Compound  Symmetry  Theory  Density of states within about 0.2 eV of the Fermi energy [states/eV per atom]
Ti$_5$C$_4$O  No. 166  LDA  0.417
RuZr$_4$Si$_4$  No. 12  vdW-DF2  0.503